Simulation summary

Q: What does transition-state theory on r²SCAN+rVV10 (no better than guessing on published processes) give for the initial uptake of MoOCl4 after the inhibitor aniline (100 Pa; a layer with a one-molecule gap in each cell wherever it stays) on clean W(110) vs. amorphous SiO2 with 4.1 OH/nm² (precursor at 10 Pa) (remark: this method missed its lab check on sticking probabilities; first steps on ideal surfaces, not a film's selectivity; one patch of a glass that a learned potential made; the slab has a lower form; this approach missed its lab check on selectivity; uptake on W(110) may be too high)?
A: The log10 of the uptake rate on W(110) over that on SiO2 (250 °C) is 1.2, the log10 of the uptake rate on W(110) over that on SiO2 (400 °C) is 1.8 and the log10 of the uptake rate on W(110) over that on SiO2 (550 °C) is 2.3.